formula	space group	system	theory	remark	near-E_F spin polarization [%]
Fe3PtNi2	P4/mmm	(110) surface, 7.3 Å film	PBEsol	doubtful	-63.83